DFT results

compound & space group & case & theory & ρλ along the c-axis [10⁻¹⁶ Ω m²] \\
\hline
PdAu & I4$_{1}$/amd, #141 & - & PBEsol & 16.47 \\
Ir$_{3}$Zr$_{2}$Mg & P4/mmm, #123 & - & r2SCAN & 74.54 \\
SrMgRh2Ge2 & P-3m1 & - & r2SCAN & 32.34 \\
Ru2Al3 & I4/mmm & - & r2SCAN & 32.20 \\
ZnPt$_{2}$ScCa & I$\bar{4}$m2, #119 & - & PBEsol & 13.80 \\
PdNi3Ge2 & P4mm & - & r2SCAN & 33.41 \\
Zn$_{3}$AuBa & I4mm, #107 & - & PBEsol & 19.23 \\
Ru$_{4}$GeSi & P4/mmm, #123 & at the lattice parameters of Pt$_{4}$GeSi & PBEsol & 7.485 \\